| formula | system | method | remark | transition level above valence band of GaN (+1/-1) [eV] |
|---|---|---|---|---|
| interstitial hydrogen near the interfaces of SiO2 with the two polar faces of GaN | 1.8 Å into the amorphous SiO2 from interface 1, the Ga face, (0001), of GaN against SiO2, bonded to 1 O at charge +1, bonded to 1 Ga at charge -1 | HISS | one site in one model; the same calculation in HSE06 missed its lab check | 2.98 |